Q: What does DFT-r2SCAN give for KCu₃V₄O₁₂ [Im3̄, #204]?
A: The magnetization M is 0.00 μB/atom.